Calculated properties

Compound; Space group; Case; Method; Remark; λ; Electron mean free path (EMFP) at 300 K [nm]
Ag2CaLa; Fm-3m, no. 225; cell parameters taken from CaMg2La; DFT-PBEsol; -; 0.609; 3.632
CoGaRuZr; F-43m, no. 216; -; DFT-PBEsol; doubtful; 0.037; 44.79
TiMoCu; P4/nmm; +1.5% biaxial strain in the (100) plane, other dimensions held; DFT-PBEsol; -; 0.268; 9.462
C2NVW2; Amm2, no. 38; -; DFT-r2SCAN; doubtful; 0.095; 29.30
Ta3Rh; Pm-3n; -; DFT-PBEsol; -; 0.309; 6.777
CoNi3Si8; Pm-3m; -1.5% uniaxial strain along [110]; DFT-PBEsol; -; 0.166; 26.39
AgCu; Fd-3m, no. 227; cell parameters taken from PdAg; DFT-PBEsol; -; 0.310; 17.91
NiSi4Ti; P4/mmm, no. 123; +1.6% biaxial (100) strain at constant perpendicular cell length; DFT-r2SCAN; -; 0.245; 10.23
Zr3B4; Immm; on the lattice of Ti3B4; DFT-PBEsol; -; 0.347; 9.404
Ru2PtNi; Pmm2; -; DFT-r2SCAN; -; 0.397; 5.660
HfRe; Pm-3m, no. 221; cell parameters taken from TiRe; DFT-PBEsol; -; 0.257; 20.15
S4Sc3; I4/mmm, no. 139; (100) biaxial strain, ε = -1.6%; DFT-r2SCAN; -; 0.248; 10.09
AlPt2; Fm-3m, no. 225; -; DFT-PBEsol; -; 0.151; 34.97
CN3Ti2W2; Pmm2, no. 25; -; DFT-r2SCAN; -; 0.469; 4.877
Cu4MgTa; F-43m, no. 216; -; DFT-r2SCAN; -; 0.389; 4.491
Al2Ti; Pmmn, no. 59; -; DFT-r2SCAN; -; 0.539; 6.301
Sc3ZnO; Pm-3m; -; DFT-r2SCAN; -; 0.205; 9.242
B4TiY; Pmmm, no. 47; 1/1 superlattice; DFT-PBEsol; -; 0.291; 12.20
CN2NbTa2; Ama2, no. 40; cell parameters taken from Ta2VCN2; DFT-PBEsol; -; 0.305; 10.11
Mo3Nb2Ti; Amm2, no. 38; -; DFT-r2SCAN; -; 0.639; 4.960
hafnium monosilicide; Cmcm, no. 63; cell parameters taken from TiSi; DFT-r2SCAN; -; 0.139; 29.46
Hf2SiGe; Amm2; on the lattice of Ti2SiGe; DFT-r2SCAN; -; 0.135; 26.16
cobalt digermanide; Pnnm, no. 58; -; DFT-PBEsol; -; 0.489; 4.117
CuNbTi2; Fm-3m, no. 225; cell parameters taken from Ti2NbPd; DFT-PBEsol; -; 0.497; 2.927